Simulation summary

compound	space group	case	method	shortest Si-O distance (among the unstrained crystal's neighbours, at the highest stress) [Å]	longest Si-O distance (among the unstrained crystal's neighbours, at the highest stress) [Å]
SiO2	P3121	α-quartz structure, in tension along [10-10], other stresses relaxed	r²SCAN	1.62	1.89